formula & space group & method & result \\
\hline
Li$_4$PtGeO$_6$ & C2 & r2SCAN shifted to the HSE06 gap & direct absorption onset at α = 1 μm⁻¹ 4.57 eV; calculated offset of the absorption onset above the band gap 0.23 eV; direct absorption onset at α = 10 μm⁻¹ 4.68 eV; direct-transition absorption coefficient α(589 nm) 0.00 per μm; theoretical maximum power conversion efficiency of a 0.5 μm thick solar cell from direct absorption 0.0 % \\
LiRuBr$_6$ & C2/m & r2SCAN+rVV10 & ⟨q$_{Bader}$⟩(Li) 0.90 e; ⟨q$_{Bader}$⟩(Ru) 1.19 e; ⟨q$_{Bader}$⟩(Br) -0.35 e \\
Ba3ZrP3 & Cmce & r2SCAN+rVV10 & V/N 32.1 Å^3/atom \\
Mg$_3$HgS$_4$ & Pmn2$_1$ & DFT-r2SCAN & bulk modulus B$_0$ 59 GPa \\